Computed values

1. diamond cubic silicon, Zn_Si-C_Si, total magnetization (μB): 1 for q = -1, 0 for q = -2: DFT-HSE06 (remark: such energies were too low in their lab check) vertical transition energy for radiative electron capture, initial charge state -1 0.30 eV, vertical photoionization energy for electron emission from charge state -2 0.62 eV, vertical emission energy for radiative capture of a hole by the defect in charge state -2 0.52 eV, vertical photoionization energy for hole emission from charge state -1 0.84 eV
2. β-gallia, N_O center, 3-fold Ga-coordinated O site, mean distance 1.91 Å, total magnetic moment 0 μB for q = +3 and 1 μB for q = +2, metastable configuration for q = +3: HISS (remark: one charge is never the lowest (negative U); a lower electronic state was found; such values missed their lab check) vertical transition energy for radiative electron capture, initial charge state +3 2.52 eV
3. monoclinic zirconium oxide, Si_Zr center, spin magnetic moments of 0 and 1 μB in charge states 0 and -1, respectively, metastable in charge state 0: DFT-r2SCAN (remark: the host also self-traps holes; such energies were too low in their lab check) vertical emission energy for radiative capture of a hole by the defect in charge state -1 1.89 eV
4. α-quartz silicon dioxide, V_Si-V_O, spin magnetic moments of 0 and 1 μB in charge states +2 and +1, respectively, metastable in charge state +2: DFT-r2SCAN (remark: a lower electronic state was found; it has rearranged away from the named sites; one charge is never the lowest (negative U); an unsure charge correction; less sure for a partly filled level; one charge would lose its carrier to a band; such energies were too low in their lab check) vertical transition energy for radiative electron capture, initial charge state +2 3.09 eV, vertical photoionization energy for hole emission from charge state +2 3.51 eV
5. β-silicon nitride, Nb_Si center, total magnetization (μB): 1 for q = 0, 2 for q = -1: DFT-HSE06 (remark: such energies were too low in their lab check) vertical transition energy for radiative electron capture, initial charge state 0 1.04 eV, vertical photoionization energy for electron emission from charge state -1 2.68 eV, vertical emission energy for radiative capture of a hole by the defect in charge state -1 3.08 eV, vertical photoionization energy for hole emission from charge state 0 4.73 eV
6. m-hafnium dioxide, H_i-La_Hf, spin magnetic moments of 1 and 0 μB in charge states -1 and -2, respectively, metastable in charge state -1: DFT-r2SCAN (remark: one charge is never the lowest (negative U); the host also self-traps holes; such energies were too low in their lab check) vertical emission energy for radiative capture of a hole by the defect in charge state -2 0.44 eV, vertical photoionization energy for hole emission from charge state -1 3.76 eV
7. wurtzite gallium(III) nitride, V_N center, total magnetization (μB): 1 for q = +2, 0 for q = +1: DD-r²SCAN (remark: one charge is never the lowest (negative U); such values missed their lab check) vertical transition energy for radiative electron capture, initial charge state +2 2.07 eV, vertical photoionization energy for hole emission from charge state +2 1.62 eV
8. 4H-silicon carbide [P63mc], Be_C center, quasi-cubic C site, spin moment 1 μB in charge state +3 and 0 μB in charge state +2: DD-r²SCAN (remark: it has rearranged away from the named sites; a lower electronic state was found; such values missed their lab check) vertical transition energy for radiative electron capture, initial charge state +3 1.79 eV, vertical photoionization energy for electron emission from charge state +2 3.20 eV, vertical emission energy for radiative capture of a hole by the defect in charge state +2 0.31 eV, vertical photoionization energy for hole emission from charge state +3 1.71 eV